DFT results

BaAl2HfO6 (barium aluminum hafnium oxide) [No. 155]
functional: r2SCAN
electron effective mass m*: 0.59 m0

Cs2CdZnO3 [Pc]
functional: PBEsol
electron effective mass m*: 0.20 m0